{"formula": "V5 W4", "sg": "I4/mmm, tetragonal", "xc": "r2SCAN meta-GGA", "electronic density of states near the Fermi level (within about 0.4 eV) [states/eV per atom]": 1.021}
{"formula": "ZrTiTeSe2S", "sg": "P2/m", "xc": "MACE-MPA-0 (machine-learned potential)", "remark": "doubtful: it includes the strain energy of another functional's geometry", "formation enthalpy [eV atom⁻¹]": -1.15}
{"formula": "Ag5 Pd4", "sg": "I4/mmm, tetragonal", "xc": "r2SCAN meta-GGA", "remark": "doubtful", "electronic density of states near the Fermi level (within about 0.4 eV) [states/eV per atom]": 0.509}
{"formula": "C5 Si4 Sn1", "sg": "P3m1, trigonal", "case": "Ga at the Si position (Ga(Si)) (site 1 of 4), 1 in 16", "xc": "r2SCAN meta-GGA", "ΔE_sub [eV]": 1.95}
{"formula": "infinite-layer SrCuO2", "sg": "P4/mmm, tetragonal", "case": "Rh at the Sr position (Rh(Sr)), 1 in 8", "xc": "r2SCAN meta-GGA", "lattice constant c [Å]": 3.403, "mean distance between the dopant and its 8 nearest neighbours [Å]": 2.363, "change in average atomic volume [%]": -2.074}
{"formula": "TeSe2", "sg": "C2", "case": "sheet, 2 layers", "xc": "DFT-LDA", "calculated VBM–CBM gap [eV]": 1.36}
{"formula": "Al2 Ni1 (100) surface", "sg": "Immm, orthorhombic", "case": "4.7 Å film", "xc": "HSE06 hybrid DFT", "electronic density of states near the Fermi level (within about 0.2 eV) [states/eV per atom]": 0.200}
{"formula": "wurtzite-stannite Cu2ZnGeS4", "sg": "Pmn21", "case": "Co substituting for Cu, 12.5% Co", "xc": "PBEsol+DMFT", "largest lasting magnetic moment of any d shell in the paramagnetic regime [μ_B]": 1.897, "maximum equal-time d-shell moment [μ_B]": 1.972}
{"formula": "Mo5 W4 (110) surface", "sg": "I4/mmm, tetragonal", "case": "13.3 Å film", "xc": "HSE06 hybrid DFT", "electronic density of states near the Fermi level (within about 0.2 eV) [states/eV per atom]": 0.501}
{"formula": "hexagonal hafnium diboride (10-11) surface", "case": "6.4 Å film", "xc": "r²SCAN+SOC", "remark": "doubtful: it includes the strain energy of another functional's geometry", "surface energy σ [J/m^2]": 3.04}
{"formula": "Bi1 Sb1 Sc8 Te6", "sg": "Fmm2, orthorhombic", "xc": "r2SCAN meta-GGA", "average nearest-neighbor distance around Bi (CN = 6) [Å]": 2.976}
{"formula": "Fe7 Ni2 (0001) surface", "sg": "P-3m1, trigonal", "case": "7.3 Å film", "xc": "DFT (PBEsol)", "work function [eV]": 4.14}
{"formula": "Mg6InGa5", "sg": "C2/m", "case": "neutral Ga vacancy (site 3 of 3), 24-atom cell, from the pure elements", "xc": "r2SCAN meta-GGA", "defect formation enthalpy ΔH_f [eV]": 0.78}
{"formula": "F6 Mg1 Mo1", "sg": "R-3, rhombohedral", "case": "Ta at the Mo position (Ta(Mo)), 1 in 4", "xc": "DFT (PBEsol)", "remark": "doubtful: the average over energy may be far from the value at the Fermi level itself, and can even change the other way", "electronic density of states near the Fermi level (within about 0.4 eV) [states/eV per atom]": 0.512, "spin polarisation near the Fermi level [%]": 70.89}
{"formula": "Bi1 Ti2", "sg": "I4/mmm, tetragonal", "case": "Sn at the Bi position (Sn(Bi)), 1 in 10", "xc": "DFT-LDA", "electronic density of states near the Fermi level (within about 0.4 eV) [states/eV per atom]": 1.323}
{"formula": "In1 Ir1 O8 Sc2", "sg": "Cmmm, orthorhombic", "case": "neutral interstitial Li atom (Li(i)), 24-atom cell", "xc": "MVS", "electronic density of states near the Fermi level (within about 0.4 eV) [states/eV per atom]": 0.349}
{"formula": "Ag3 Na1 S4 Zr1", "sg": "P-43m, cubic", "xc": "r²SCAN+rVV10", "hole effective mass (harmonic mean over directions) [mₑ]": 0.747}
{"formula": "quicksilver (Hg)", "sg": "P6_3/mmc, hexagonal", "case": "(10-10) face, 11.0 Å film", "xc": "r2SCAN meta-GGA", "work function [eV]": 4.52, "experimental value": "Hg (solid, R-3m): work function 4.49 eV"}
{"formula": "Ga4 In2 Se1 Te5", "sg": "Cm, monoclinic", "xc": "rev-vdW-DF2", "m_e* [mₑ]": 0.12}
{"formula": "Pt3Pd7", "sg": "C2/m", "xc": "r2SCAN meta-GGA", "mean atomic volume [A^3/atom]": 15.0}
{"formula": "As2 Cu1 Pd1 Sr2 (11-20) surface", "sg": "P-6m2, hexagonal", "case": "8.4 Å film", "xc": "HSEsol", "remark": "doubtful: it includes the strain energy of another functional's geometry", "surface energy σ [J/m^2]": 1.04}
{"formula": "Mo3 Se6 Te2 V1", "sg": "Cm, monoclinic", "xc": "r²SCAN+D3(BJ)", "electronic density of states near the Fermi level (within about 0.4 eV) [states/eV per atom]": 0.442}
{"formula": "aluminium orthovanadate (AlVO4)", "sg": "F-43m, cubic", "case": "Ru at the vanadium position (Ru(V)), 1 in 4", "xc": "LDA+U", "total magnetic moment per cell [μ_B]": 1, "maximum spin magnetic moment on a single atom [μ_B]": 0.542}
{"formula": "Cd5ZnS4Se2", "sg": "Cm", "case": "neutral Cd vacancy (site 2 of 5), 24-atom cell", "xc": "HSE12", "remark": "doubtful", "total magnetic moment per cell [μ_B]": 2}
{"formula": "C2 Ge1 Si3 (100) surface", "sg": "Pmn2_1, orthorhombic", "case": "9.3 Å film", "xc": "HSE06 hybrid DFT", "calculated VBM–CBM gap [eV]": 0.68}
{"formula": "Sr6RhSb2", "sg": "P-62m", "xc": "PET-OMAD-S (machine-learned potential)", "C44 [GPa]": 21.98, "VRH Poisson's ratio": 0.255, "polycrystalline longitudinal elastic wave velocity v_l [km/s]": 3.424, "transverse elastic wave velocity in the polycrystal [km/s]": 1.964, "elastic-constant Debye temperature T_D [K]": 201.6}
{"formula": "TaNb4W5", "sg": "P4/mmm", "xc": "DFT (PBEsol)", "electronic density of states near the Fermi level (within about 0.4 eV) [states/eV per atom]": 0.706}
{"formula": "O1 Sb1 Se1", "sg": "C2, monoclinic", "case": "nanosheet, 4 layers", "xc": "r²SCAN+D3(BJ)", "ionization potential (IP) [eV]": 5.16}
{"formula": "Cu2 Pd5 Sb1", "sg": "I4/mmm, tetragonal", "xc": "r2SCAN meta-GGA", "mean atomic volume [A^3/atom]": 14.7}
{"formula": "V3Cr2", "sg": "I4/mmm", "xc": "optB86b-vdW", "remark": "doubtful: it includes the strain energy of another functional's geometry", "formation enthalpy [eV atom⁻¹]": -0.07}
{"formula": "YAlO3", "sg": "Pnma", "case": "Sn substituting for Y, 1 in 8", "xc": "DFT (PBEsol)", "ΔE_sub [eV]": 6.91}
{"formula": "Nb1 P4 Ta3", "sg": "Imm2, orthorhombic", "case": "neutral P vacancy (V(P)) (next to 2 Nb and 4 Ta), 32-atom cell", "xc": "r2SCAN meta-GGA", "average displacement of first-nearest-neighbor atoms away from the defect site [Å]": 0.016, "largest host-atom relaxation distance [Å]": 0.057}